{"compound": "NbO (niobium(II) oxide)", "space_group": "#221", "system": "Rh atom occupying a Nb lattice site (Rh(Nb)), 16.7% Rh", "method": "DFT-r2SCAN", "D(E) averaged from about 0.4 eV below to about 0.4 eV above EF [states/eV per atom]": 0.328}
{"compound": "PdNb₂Te₆", "system": "Sn atom occupying a Nb lattice site (Sn(Nb)) in a sheet, 1 in 6", "method": "r2SCAN+SOC", "D(E) averaged from about 0.4 eV below to about 0.4 eV above EF [states/eV per atom]": 0.351}
{"compound": "Hf₂CSb", "space_group": "#166", "method": "optB88-vdW", "D(E) averaged from about 0.4 eV below to about 0.4 eV above EF [states/eV per atom]": 0.534}
{"compound": "Heusler Co₂MnGa", "method": "SCAN+rVV10", "D(E) averaged from about 0.4 eV below to about 0.4 eV above EF [states/eV per atom]": 0.748, "spin polarization around the Fermi energy [%]": 19.36, "largest on-site spin moment [Bohr magnetons]": 2.919, "experiment": "ordered moment = 3 μB (L21, for Mn)"}
{"compound": "Fe₂Pt₃Ni₃", "space_group": "#98", "method": "HISS", "D(E) averaged from about 0.4 eV below to about 0.4 eV above EF [states/eV per atom]": 0.246, "spin polarization around the Fermi energy [%]": -23.71, "largest on-site spin moment [Bohr magnetons]": 3.570}
{"compound": "SrRhAs", "space_group": "#194", "method": "DFT-HSE06", "D(E) averaged from about 0.4 eV below to about 0.4 eV above EF [states/eV per atom]": 0.684}
{"compound": "Sn₇Ge₂Si₅", "space_group": "#160", "system": "As atom occupying a Ge lattice site (As(Ge)) (next to 1 Si and 3 Sn), 1 in 6", "method": "r2SCAN+SOC", "D(E) averaged from about 0.4 eV below to about 0.4 eV above EF [states/eV per atom]": 0.186}
{"compound": "Nb₂C (niobium hemicarbide)", "space_group": "#164", "system": "Y atom occupying a Nb lattice site (Y(Nb)), 1 in 18", "method": "DFT-PBEsol", "D(E) averaged from about 0.4 eV below to about 0.4 eV above EF [states/eV per atom]": 0.573}
{"compound": "Ag₈PdZnAl₂", "space_group": "#99", "system": "middle pair", "method": "DFT-PBEsol", "D(E) averaged from about 0.4 eV below to about 0.4 eV above EF [states/eV per atom]": 0.299}
{"compound": "L12 FePd₃", "method": "MS-PBEl", "D(E) averaged from about 0.4 eV below to about 0.4 eV above EF [states/eV per atom]": 0.783, "spin polarization around the Fermi energy [%]": -43.72, "largest on-site spin moment [Bohr magnetons]": 3.426, "experiment": "ordered moment = 3.1 μB (Cu3Au type, for Fe, atomically ordered, neutron diffraction)"}
{"compound": "Ta₈CoNi₃Al₁₂", "space_group": "#166", "method": "DFT-r2SCAN", "D(E) averaged from about 0.4 eV below to about 0.4 eV above EF [states/eV per atom]": 0.577, "Ta₂NiAl₃–Ta₂CoAl₃ mixing energy (R3̄m endmembers as reference) [meV/atom]": 0.708}
{"compound": "Ti₃AuAl₂", "space_group": "#123", "method": "DFT-r2SCAN", "D(E) averaged from about 0.4 eV below to about 0.4 eV above EF [states/eV per atom]": 0.834}